Relaxed structures from a DFT study of Te on Se's site in MgZn7Se8 (F-43m)

They can include metastable forms and reference structures, such as a clean host or a free molecule. Learned potentials proposed many of the starting structures, and made any amorphous part.

A periodic cell (Mg4Se31TeZn28), relaxed in r2SCAN:
64
Lattice="0 11.4043 0 -11.4043 0 0 0 0 11.4043" pbc="T T T"
Zn -2.857 2.86 0.002
Zn -2.863 8.544 0.003
Zn -8.548 8.551 0.004
Te -9.965 1.441 1.435
Se -4.273 1.433 1.424
Se -1.449 4.309 1.423
Se -9.974 7.132 1.424
Se -7.097 9.957 1.424
Se -7.129 4.278 1.454
Se -4.246 7.159 1.457
Se -1.48 9.926 1.467
Zn -2.857 0.004 2.853
Zn -5.702 2.856 2.85
Zn -0.076 2.916 2.918
Zn -8.552 5.703 2.851
Zn -2.864 5.718 2.857
Zn -5.689 8.54 2.859
Zn -11.4 8.552 2.853
Zn -8.484 11.336 2.917
Se -1.459 7.168 4.243
Se -4.241 9.945 4.244
Se -1.45 1.43 4.301
Se -7.136 1.466 4.263
Se -9.943 4.268 4.262
Se -4.275 4.284 4.275
Se -7.124 7.131 4.276
Se -9.975 9.959 4.299
Zn -11.403 0.003 5.706
Zn -8.553 2.855 5.701
Zn -2.863 2.863 5.716
Zn -5.701 5.705 5.702
Mg -0.004 5.717 5.702
Zn -8.545 8.546 5.715
Zn -2.85 8.556 5.702
Mg -5.689 11.402 5.704
Se -9.973 1.433 7.126
Se -7.124 4.283 7.123
Se -4.271 7.134 7.127
Se -1.425 9.981 7.127
Se -4.248 1.465 7.152
Se -1.455 4.257 7.154
Se -9.942 7.158 7.15
Se -7.15 9.951 7.155
Zn -8.545 0.006 8.546
Zn -2.868 0.004 8.536
Zn -11.4 2.861 8.545
Zn -5.69 2.859 8.539
Zn -8.546 5.72 8.538
Zn -11.403 8.538 8.535
Zn -2.848 5.705 8.552
Zn -5.701 8.556 8.552
Se -1.488 1.48 9.91
Se -9.972 4.309 9.949
Se -4.241 4.25 9.939
Se -7.156 7.167 9.94
Se -9.926 9.918 9.91
Se -7.099 1.432 9.95
Se -1.426 7.137 9.973
Se -4.27 9.98 9.973
Zn -8.483 2.925 11.334
Mg -0.108 11.297 11.279
Zn -5.697 0.001 11.402
Mg -5.687 5.719 11.388
Zn 0.001 5.708 11.401

A periodic cell (Mg4Se31TeZn28), relaxed in r2SCAN:
64
Lattice="0 11.4043 0 -11.4043 0 0 0 0 11.4043" pbc="T T T"
Zn -5.712 0.009 0.012
Zn -8.555 2.849 0.004
Zn -2.849 2.83 0.016
Zn -11.395 5.691 0.012
Zn -8.573 8.556 0.016
Zn -2.852 8.552 0.005
Se -4.278 1.422 1.425
Se -7.158 4.245 1.448
Se -1.425 4.271 1.426
Se -9.981 7.126 1.425
Se -7.132 9.979 1.426
Se -1.453 9.951 1.45
Se -9.946 1.458 1.459
Se -4.244 7.159 1.456
Zn -2.846 0.007 2.835
Zn -5.715 2.834 2.836
Zn -8.57 5.688 2.835
Zn -2.854 5.7 2.848
Zn -5.704 8.549 2.848
Zn -11.396 8.557 2.836
Zn -8.556 -0.001 2.851
Zn -0.001 2.849 2.852
Se -7.164 1.453 4.241
Se -9.95 4.239 4.241
Se -4.275 4.247 4.245
Se -7.157 7.128 4.245
Se -1.435 7.159 4.215
Se -4.245 9.969 4.214
Se -1.425 1.426 4.27
Se -9.977 9.979 4.27
Zn -5.782 5.622 5.624
Zn -2.781 8.623 5.628
Zn -11.396 0.008 5.696
Mg -5.7 0 5.699
Zn -8.571 2.832 5.696
Zn -2.853 2.844 5.704
Mg -11.403 5.704 5.699
Zn -8.56 8.551 5.703
Se -9.98 1.423 7.126
Se -7.156 4.247 7.128
Te -4.278 7.122 7.129
Se -1.403 10.001 7.127
Se -4.244 1.455 7.16
Se -1.427 4.214 7.154
Se -9.948 7.16 7.16
Se -7.187 9.974 7.155
Zn -8.57 0.008 8.56
Zn -2.853 0 8.555
Zn -11.393 2.83 8.562
Zn -5.704 2.842 8.553
Zn -2.775 5.616 8.629
Zn -8.561 5.7 8.553
Zn -5.783 8.624 8.628
Zn 0.001 8.551 8.555
Se -1.458 1.453 9.949
Se -9.95 9.946 9.948
Se -7.133 1.427 9.978
Se -4.246 4.211 9.972
Se -9.976 4.27 9.978
Se -1.402 7.127 10.002
Se -7.193 7.159 9.972
Se -4.276 10.002 10.001
Mg -11.401 0.003 11.403
Mg -5.699 5.705 11.398

A periodic cell (Mg8Se63TeZn56), relaxed in r2SCAN:
128
Lattice="-11.4043 0 11.4043 0 11.4043 11.4043 -11.4043 11.4043 0" pbc="T T T"
Zn -2.843 2.831 0.019
Zn -8.574 8.562 0.018
Mg -11.403 11.402 0.001
Zn -2.845 0.017 2.833
Zn -11.389 8.561 2.833
Zn -0.001 2.85 2.851
Zn -2.852 5.701 2.85
Zn -5.705 8.554 2.85
Zn -8.555 11.405 2.852
Se -4.277 4.274 4.275
Se -7.129 7.126 4.276
Se -9.978 9.98 4.273
Se -12.828 12.829 4.273
Zn -14.181 8.628 5.626
Zn -2.851 2.851 5.701
Mg -11.404 5.702 5.704
Zn -5.704 5.701 5.702
Zn -8.554 8.555 5.701
Zn -2.852 8.553 5.701
Mg -17.104 11.401 5.705
Zn -11.39 11.42 5.697
Mg -5.703 11.402 5.701
Zn -8.573 14.237 5.694
Mg -11.404 17.102 5.7
Se -7.129 4.274 7.128
Se -4.277 7.126 7.128
Se -12.804 10.004 7.128
Se -9.98 12.828 7.134
Se -9.943 7.161 7.16
Se -7.164 9.943 7.162
Se -15.648 12.866 7.16
Se -12.866 15.644 7.162
Zn -8.571 0.018 8.559
Zn -11.385 2.833 8.56
Zn -5.705 2.85 8.554
Zn -14.178 5.621 8.63
Zn -8.555 5.701 8.554
Zn -2.852 5.702 8.552
Zn -17.187 8.629 8.631
Zn -11.403 8.55 8.553
Zn -5.704 8.554 8.553
Zn -0.001 8.554 8.554
Zn -14.259 11.408 8.553
Zn -8.554 11.404 8.553
Zn -2.851 11.405 8.554
Zn -11.407 14.256 8.553
Zn -5.702 14.252 8.552
Zn -8.558 17.108 8.552
Se -7.161 7.16 9.945
Se -9.943 9.943 9.942
Se -12.864 12.864 9.944
Se -15.646 15.645 9.943
Se -9.978 4.271 9.982
Se -12.803 7.123 10.006
Se -15.684 10.004 10.006
Se -4.277 9.977 9.978
Se -18.537 12.829 9.982
Se -7.129 12.827 9.978
Se -9.98 15.678 9.978
Se -12.831 18.53 9.978
Zn -8.554 2.851 11.405
Mg -17.104 5.702 11.403
Zn -11.388 5.695 11.421
Zn -14.257 8.552 11.406
Zn -8.554 8.553 11.404
Zn -2.85 8.555 11.404
Zn -17.114 11.421 11.421
Mg -11.405 11.401 11.404
Zn -5.704 11.404 11.404
Zn -14.256 14.255 11.404
Zn -8.554 14.256 11.404
Mg -17.108 17.102 11.405
Zn -11.406 17.105 11.404
Se -12.827 4.271 12.832
Se -9.98 7.132 12.83
Se -18.537 9.981 12.832
Se -7.129 9.976 12.829
Se -15.675 12.828 12.829
Se -4.283 12.828 12.831
Se -12.832 15.679 12.829
Se -9.979 18.525 12.831
Se -15.648 7.161 12.864
Se -12.867 9.942 12.865
Se -21.349 12.864 12.863
Se -9.945 12.863 12.862
Se -18.572 15.642 12.864
Se -7.162 15.646 12.863
Se -15.647 18.566 12.859
Se -12.863 21.351 12.863
Zn -8.572 5.696 14.236
Zn -17.115 14.238 14.235
Zn -11.406 8.555 14.254
Zn -5.703 8.55 14.252
Zn -14.255 11.404 14.254
Zn -8.554 11.405 14.255
Zn -11.405 14.255 14.255
Zn -5.705 14.256 14.254
Zn -14.259 17.108 14.253
Zn -8.553 17.105 14.254
Se -12.863 7.16 15.646
Se -15.646 9.944 15.644
Se -18.568 12.863 15.643
Se -7.159 12.862 15.648
Se -21.348 15.643 15.641
Se -9.944 15.647 15.646
Se -12.834 18.565 15.617
Se -15.646 21.376 15.616
Se -9.98 9.976 15.68
Se -12.831 12.827 15.68
Se -15.684 15.649 15.651
Se -18.562 18.528 15.652
Zn -17.186 17.027 17.03
Zn -8.557 8.553 17.107
Zn -11.406 11.403 17.105
Zn -14.257 14.253 17.107
Zn -8.554 14.255 17.104
Se -12.831 9.977 18.532
Se -9.978 12.828 18.526
Se -18.564 15.648 18.53
Te -15.683 18.526 18.535
Se -15.647 12.861 18.564
Se -12.835 15.614 18.568
Se -21.352 18.566 18.564
Se -18.597 21.375 18.568
Se -21.35 21.352 21.349
Se -12.858 12.861 21.352
Se -15.644 15.614 21.378
Se -18.597 18.566 21.38

A periodic cell (Mg4Se31TeZn28), relaxed in HSE06:
64
Lattice="0 11.4043 0 -11.4043 0 0 0 0 11.4043" pbc="T T T"
Zn -5.712 0.009 0.012
Zn -8.555 2.849 0.004
Zn -2.849 2.83 0.016
Zn -11.395 5.691 0.012
Zn -8.573 8.556 0.016
Zn -2.852 8.552 0.005
Se -4.278 1.422 1.425
Se -7.158 4.245 1.448
Se -1.425 4.271 1.426
Se -9.981 7.126 1.425
Se -7.132 9.979 1.426
Se -1.453 9.951 1.45
Se -9.946 1.458 1.459
Se -4.244 7.159 1.456
Zn -2.846 0.007 2.835
Zn -5.715 2.834 2.836
Zn -8.57 5.688 2.835
Zn -2.854 5.7 2.848
Zn -5.704 8.549 2.848
Zn -11.396 8.557 2.836
Zn -8.556 -0.001 2.851
Zn -0.001 2.849 2.852
Se -7.164 1.453 4.241
Se -9.95 4.239 4.241
Se -4.275 4.247 4.245
Se -7.157 7.128 4.245
Se -1.435 7.159 4.215
Se -4.245 9.969 4.214
Se -1.425 1.426 4.27
Se -9.977 9.979 4.27
Zn -5.782 5.622 5.624
Zn -2.781 8.623 5.628
Zn -11.396 0.008 5.696
Mg -5.7 0 5.699
Zn -8.571 2.832 5.696
Zn -2.853 2.844 5.704
Mg -11.403 5.704 5.699
Zn -8.56 8.551 5.703
Se -9.98 1.423 7.126
Se -7.156 4.247 7.128
Te -4.278 7.122 7.129
Se -1.403 10.001 7.127
Se -4.244 1.455 7.16
Se -1.427 4.214 7.154
Se -9.948 7.16 7.16
Se -7.187 9.974 7.155
Zn -8.57 0.008 8.56
Zn -2.853 0 8.555
Zn -11.393 2.83 8.562
Zn -5.704 2.842 8.553
Zn -2.775 5.616 8.629
Zn -8.561 5.7 8.553
Zn -5.783 8.624 8.628
Zn 0.001 8.551 8.555
Se -1.458 1.453 9.949
Se -9.95 9.946 9.948
Se -7.133 1.427 9.978
Se -4.246 4.211 9.972
Se -9.976 4.27 9.978
Se -1.402 7.127 10.002
Se -7.193 7.159 9.972
Se -4.276 10.002 10.001
Mg -11.401 0.003 11.403
Mg -5.699 5.705 11.398

A periodic cell (Mg4Se31TeZn28), relaxed in DD-RSH-CAM:
64
Lattice="0 11.4043 0 -11.4043 0 0 0 0 11.4043" pbc="T T T"
Zn -5.713 0.008 0.012
Zn -8.554 2.85 0.002
Zn -2.849 2.83 0.018
Zn -11.395 5.691 0.012
Zn -8.574 8.556 0.019
Zn -2.851 8.553 0.003
Se -4.28 1.421 1.425
Se -7.15 4.253 1.441
Se -1.425 4.271 1.426
Se -9.983 7.124 1.425
Se -4.251 7.152 1.449
Se -7.132 9.979 1.426
Se -1.445 9.959 1.442
Se -9.953 1.451 1.451
Zn -2.845 0.009 2.834
Zn -5.713 2.835 2.835
Zn -8.569 5.691 2.834
Zn -2.854 5.697 2.848
Zn -5.707 8.549 2.848
Zn -11.394 8.558 2.835
Zn -0.003 2.848 2.852
Zn -8.556 11.401 2.851
Se -7.156 1.446 4.248
Se -9.957 4.247 4.248
Se -4.277 4.247 4.247
Se -7.157 7.126 4.247
Se -1.427 7.151 4.222
Se -4.252 9.976 4.222
Se -1.425 1.425 4.272
Se -9.979 9.979 4.271
Zn -5.783 5.621 5.625
Zn -2.781 8.623 5.631
Zn -11.396 0.008 5.696
Mg -5.699 0.001 5.697
Zn -8.571 2.832 5.698
Zn -2.852 2.845 5.701
Mg -11.402 5.705 5.698
Zn -8.559 8.552 5.701
Se -9.981 1.421 7.126
Se -7.157 4.247 7.128
Se -1.419 4.222 7.146
Te -4.279 7.12 7.129
Se -7.179 9.982 7.146
Se -1.403 10.001 7.127
Se -4.251 1.448 7.152
Se -9.955 7.153 7.153
Zn -8.569 0.01 8.559
Zn -11.391 2.831 8.561
Zn -5.707 2.841 8.553
Zn -2.774 5.618 8.627
Zn -8.561 5.697 8.553
Zn -5.781 8.625 8.627
Zn -0.002 8.551 8.556
Zn -2.853 11.402 8.555
Se -7.133 1.425 9.979
Se -1.45 1.446 9.956
Se -4.253 4.219 9.979
Se -9.977 4.27 9.979
Se -1.402 7.126 10.003
Se -7.185 7.152 9.979
Se -9.957 9.954 9.955
Se -4.278 10.002 10.003
Mg -11.4 0.004 11.402
Mg -5.698 5.706 11.397
